## Nb4SiC2 (space group Cmcm)
r²SCAN results
volumetric mass density: 7.37 g cm⁻³
decomposition energy (negative if stable): 51 meV/atom
energy of cohesion: 7.18 eV/atom
density of states at the Fermi level: 0.36 per eV per atom

## Ir4TaMg3 (space group P4/mmm)
r²SCAN results
volumetric mass density: 14.20 g cm⁻³
decomposition energy (negative if stable): -30 meV/atom
energy of cohesion: 5.81 eV/atom
density of states at the Fermi level: 0.22 per eV per atom

## Lu2O4 (space group C2/m)
r²SCAN results
volumetric mass density: 9.47 g cm⁻³
decomposition energy (negative if stable): 25 meV/atom
energy of cohesion: 6.53 eV/atom

## zincochromite (zinc chromite)
r2SCAN+U results
volumetric mass density: 5.36 g cm⁻³
decomposition energy (negative if stable): -66 meV/atom
measured: density 5290 kg/m³

## BaAg3Al5 (space group Cmcm)
GGA-PBEsol results
volumetric mass density: 5.36 g cm⁻³
decomposition energy (negative if stable): 12 meV/atom
density of states at the Fermi level: 0.34 per eV per atom

## K3Au3Sb2 (space group R-3m)
rev-vdW-DF2 results
volumetric mass density: 6.60 g cm⁻³
decomposition energy (negative if stable): -27 meV/atom

## Cd2CaO3 (space group Cmcm)
r²SCAN results
volumetric mass density: 5.55 g cm⁻³
decomposition energy (negative if stable): 69 meV/atom
energy of cohesion: 3.97 eV/atom

## IrNi3Er4 (space group Pmm2)
r²SCAN results
volumetric mass density: 11.03 g cm⁻³
decomposition energy (negative if stable): 29 meV/atom
density of states at the Fermi level: 0.62 per eV per atom

## FeMg3Sc4 (space group P4/mmm)
r²SCAN results
volumetric mass density: 2.95 g cm⁻³
decomposition energy (negative if stable): 37 meV/atom
energy of cohesion: 3.26 eV/atom
density of states at the Fermi level: 0.78 per eV per atom

## perovskite calcium zirconium sulfide
r²SCAN results
volumetric mass density: 3.39 g cm⁻³
decomposition energy (negative if stable): 29 meV/atom
energy of cohesion: 5.36 eV/atom

## VBO4 (space group I-4)
r²SCAN results
volumetric mass density: 2.48 g cm⁻³
decomposition energy (negative if stable): 17 meV/atom
energy of cohesion: 6.19 eV/atom

## Hg5Ni2Dy4 (space group P2/m)
r2SCAN+rVV10 results
volumetric mass density: 12.23 g cm⁻³
decomposition energy (negative if stable): 28 meV/atom
density of states at the Fermi level: 0.64 per eV per atom

## Na4Si23 (space group Pm-3n)
r²SCAN results
volumetric mass density: 2.31 g cm⁻³
decomposition energy (negative if stable): 28 meV/atom
energy of cohesion: 4.13 eV/atom
density of states at the Fermi level: 0.29 per eV per atom
measured: density 2.316 g/cm³ (type I clathrate, powder, X-ray density from lattice constant, X-ray diffraction)

## GdKS4 (space group P4/nbm)
r²SCAN results
volumetric mass density: 3.81 g cm⁻³
decomposition energy (negative if stable): 14 meV/atom
energy of cohesion: 4.20 eV/atom

## Zn2RhBa3 (space group Pnma)
r²SCAN results
volumetric mass density: 5.21 g cm⁻³
decomposition energy (negative if stable): 28 meV/atom
energy of cohesion: 2.69 eV/atom
density of states at the Fermi level: 0.77 per eV per atom

## La2GeSi2 (space group Cmcm)
r²SCAN results
volumetric mass density: 5.67 g cm⁻³
decomposition energy (negative if stable): 30 meV/atom
energy of cohesion: 5.00 eV/atom
density of states at the Fermi level: 0.51 per eV per atom

## anorthite (CaAl2Si2O8) (space group P-1)
r2SCAN+rVV10 results
volumetric mass density: 2.80 g cm⁻³
decomposition energy (negative if stable): 30 meV/atom
energy of cohesion: 6.52 eV/atom
measured: density 2.765 g/cm³ (anorthite, X-ray)

## Tb4Zn3Al (space group Pmmm)
r²SCAN results
volumetric mass density: 7.80 g cm⁻³
decomposition energy (negative if stable): 7 meV/atom
density of states at the Fermi level: 0.86 per eV per atom

## GeSbTe3 (space group R3m)
rev-vdW-DF2 results
volumetric mass density: 6.38 g cm⁻³
decomposition energy (negative if stable): 29 meV/atom
density of states at the Fermi level: 0.60 per eV per atom

## BiIn2As (space group I-42d)
HSE06+D3 results
volumetric mass density: 6.76 g cm⁻³
decomposition energy (negative if stable): 54 meV/atom

## Ruddlesden-Popper Hf2Sr3O7 (space group Cmc21)
r²SCAN results
volumetric mass density: 6.95 g cm⁻³
decomposition energy (negative if stable): 6 meV/atom
energy of cohesion: 6.71 eV/atom

## MgCe4N5 (space group I4/mmm)
r²SCAN results
volumetric mass density: 7.11 g cm⁻³
decomposition energy (negative if stable): 30 meV/atom
energy of cohesion: 5.67 eV/atom
density of states at the Fermi level: 0.50 per eV per atom

## SrCaGe (space group Pnma)
r²SCAN results
volumetric mass density: 3.63 g cm⁻³
decomposition energy (negative if stable): -32 meV/atom
energy of cohesion: 3.31 eV/atom

## VIn3O6 (space group Ibca)
r2SCAN+U results
volumetric mass density: 6.56 g cm⁻³